Cu₂CaKP₂ (space group No. 194)
functional: r2SCAN meta-GGA
E_f: -0.70 eV/atom

beta-ThCl₄, no spin
functional: r²SCAN+rVV10
E_f: -2.58 eV/atom
lab value: ThCl4 (I41/amd): formation enthalpy -1186.2 kJ/mol, or -2.4588 eV/atom (298 K)

NbFe₉O₁₆ (space group No. 156)
functional: r²SCANh
E_f: -1.93 eV/atom

PdAg₂F₆ (space group No. 162)
functional: r²SCAN+rVV10
E_f: -1.44 eV/atom

TcFeI₆ (space group No. 6)
functional: r²SCAN+rVV10
E_f: -0.24 eV/atom

NaCaF3 (space group Im-3)
functional: r2SCAN meta-GGA
E_f: -3.62 eV/atom

K₃₅F₃₉ (space group No. 10)
functional: r²SCAN+rVV10
E_f: -2.80 eV/atom

Ca2MoRu3B4 (space group P2/m)
functional: r2SCAN meta-GGA
E_f: -0.32 eV/atom

TaTl₂LiS₄ (space group No. 82)
functional: DFT (PBE)
E_f: -0.83 eV/atom

Mn₅Ba₃O₈ (space group No. 81)
functional: r²SCAN+U
E_f: -2.23 eV/atom

orthorhombic SrGe₂
functional: r2SCAN meta-GGA
E_f: -0.56 eV/atom

Hg₃S₂I₂ (space group No. 166)
functional: r2SCAN meta-GGA
E_f: -0.28 eV/atom